First-principles data

InAgRb2Br6 (Fm-3m, cubic); MACE-MPA-0 (machine-learned potential) (remark: doubtful: the cell is unstable against strain in DFT); bulk modulus K: 21 GPa
BiSb3SeTe5 (Cm, monoclinic); PET-OMat-S (machine-learned potential); bulk modulus K: 10 GPa